DFT results

Q: What does DFT-r2SCAN give for IrNb on amorphous Al2O3 (remark: a learned potential made the glass; this method failed a lab check: effective work function on HfO₂)?
A: The effective work function is 4.09 eV.

Task: estimate the r²SCAN+rVV10 with HSE06 band edges result for Fm-3m NaBr(110) on Pmc21 ScAlN2(010) [wurtzite (10-10)].
Answer: valence offset (film less substrate) -2.75 eV and conduction offset (film less substrate) -1.62 eV

Q: What does DFT-r2SCAN give for rock-salt HfC (Fm-3m)?
A: The volume is 12.5 Å³ per atom.

Q: What does r²SCAN+rVV10 with HSE06 band edges give for the Cr(110)–LaAlO3(11−20) interface?
A: The electron barrier is 1.11 eV.

Task: estimate the r²SCAN+rVV10 with HSE06 band edges result for P-3m1 PtSe2(0001) on Fm-3m KH(110) (remark: this method failed a lab check: a barrier's change between two metals on one substrate).
Answer: electron barrier 3.66 eV and hole barrier 0.842 eV

Q: What does r²SCAN+rVV10 give for the Rh(001)–corundum-type In2O3(01−12) interface (remark: this method failed a lab check: a work of adhesion's change between two substrates)?
A: The work of separation is 2.19 J/m², the work of adhesion (at most twice the metal's surface energy) is 2.19 J/m² and the contact angle is 107 degrees.

Task: estimate the r²SCAN+rVV10 result for LaAlO3(10-14) [R-3c] on top of Sb2S3(100) [Pnma].
Answer: work of separation 0.700 J/m², shortest distance across 2.22 Å and interface dipole -0.358 eV

Task: estimate the DFT-r2SCAN result for Hf5ZnB8 (Pmmm).
Answer: volume 11.0 Å³ per atom

Task: estimate the HSE06 + spin-orbit coupling result for the In0.5625Ga0.4375As0.875P0.125/In0.3125Al0.6875As0.875P0.125 interface, pseudomorphic on InP(001).
Answer: hole barrier from the first layer into the second 0.273 eV and calculated first layer's gap 0.707 eV

Task: estimate the DFT-r2SCAN result for Ta3MoNi2B4 (Pmm2).
Answer: bulk modulus 296 GPa

Q: What does r²SCAN+rVV10 give for F-43m ZnS(110) on C2/c LuNbO4(010)?
A: The work of separation is 0.492 J/m², the shortest distance across is 2.08 Å and the interface dipole is 0.607 eV.

Task: estimate the r²SCAN+rVV10 result for P6/mmm YGa2(0001) on Fm-3m MgO(100) (remark: this method failed a lab check: work of separation).
Answer: work of separation 0.684 J/m²

Task: estimate the r²SCAN+rVV10 result for Al(100) [Fm-3m] on top of MgO(100) [Fm-3m] (remark: this method failed a lab check: work of separation).
Answer: work of separation 0.549 J/m²

Task: estimate the r²SCAN+rVV10 result for Pm-3m BaNbO3(110) on Fm-3m CaO(100) (remark: this method failed a lab check: work of separation).
Answer: work of separation 0.893 J/m²

Q: What does r²SCAN+rVV10 give for Ag(110) [Fm-3m] on top of BaMgF4(010) [Cmc21]?
A: The shortest distance across is 2.42 Å and the interface dipole is 0.865 eV.

Q: What does r²SCAN+rVV10 give for AlTe2Br4 (I4/mmm)?
A: The density is 3.91 g/cm³, the energy above competing phases is 42 meV/atom and the cohesive energy is 2.85 eV/atom.

Task: estimate the r²SCAN+rVV10 with HSE06 band edges result for the ZrSe2(0001) [P-3m1]/BN(110) [F-43m] heterojunction.
Answer: valence offset (film less substrate) 2.32 eV and conduction offset (film less substrate) -2.63 eV

Task: estimate the r²SCAN+rVV10 with HSE06 band edges result for P21/m Zn3Mo2O9(101) on P2/c ScTaO4(11-1).
Answer: valence offset (film less substrate) 0.732 eV and conduction offset (film less substrate) -0.656 eV

Q: What does a dielectric-dependent hybrid + spin-orbit coupling give for the SrTiO3/LaGaO3 interface, pseudomorphic on LaGaO3(001) (remark: this method failed a lab check: barrier for electrons)?
A: The electron barrier from the first layer into the second is 2.02 eV.

Q: What does r²SCAN+rVV10, for its lowest face give for cubic BN?
A: The surface energy is 3.25 J/m² and the ionisation energy of the face is 6.08 eV.

Q: What does r²SCAN+rVV10 give for MgF2(110) [P42/mnm] on top of ZnF2(100) [P42/mnm], lattice match 4?
A: The work of separation is 0.557 J/m², the shortest distance across is 1.98 Å and the interface dipole is -0.129 eV.

Task: estimate the DFT-r2SCAN result for Hf3B2N2 (P63/mmc).
Answer: bulk modulus 266 GPa

Q: What does r²SCAN+rVV10 give for CeO2(110) [Fm-3m] on top of BaSrTi2O6(100) [I4mm] [perovskite (110)]?
A: The work of separation is 1.21 J/m², the shortest distance across is 2.29 Å and the interface dipole is -0.741 eV.

Task: estimate the r²SCAN+rVV10 result for Na2S(110) [Fm-3m] on top of Na2Se(110) [Fm-3m], lattice match 3.
Answer: work of separation 0.948 J/m², shortest distance across 2.82 Å and interface dipole -0.121 eV